Computed values

| compound | case | theory | kinetic energy of the Mo along the normal (at 14.89 fs) [eV] | kinetic energy of the Mo along the normal (at 28.43 fs) [eV] | kinetic energy of the Mo along the normal (at 47.36 fs) [eV] | kinetic energy of the Mo along the normal (at 69.83 fs) [eV] | kinetic energy of the Mo along the normal (at 92.15 fs) [eV] | kinetic energy of the Mo along the normal (at 124.73 fs) [eV] |
|---|---|---|---|---|---|---|---|---|
| bare (211) face of Mo | recoil ejection of Mo from the surface, outward impulse perpendicular to the surface on the uppermost Mo atom with 8 Mo–Mo bonds to the slab, recoil energy 7.444 eV, 0 K cell of area 0.97 nm², single simulation | r²SCAN molecular dynamics | 6.09 | 4.67 | 3.34 | 2.32 | 1.65 | 1.06 |